missing O atom near the interface of noncrystalline Al2O3 with the β-Ga2O3(-201) surface, within a-Al2O3, 3.4 Å beyond interface 2, first shell of 3 Al; DFT-HSE06 (remark: one site in one model; one charge is only metastable; a nearby site is lower; a lower state of another sort isn't counted; a lower structure may be missing; this method missed its lab check; includes rebonding); vertical level above valence band of β-Ga2O3 (charge +1 to +2) 2.07 eV; Franck-Condon shift in the final state of the +1 → +2 charge transition 2.64 eV; mass-weighted displacement ΔQ between charge states +2 and +1 5.2 amu^½ Å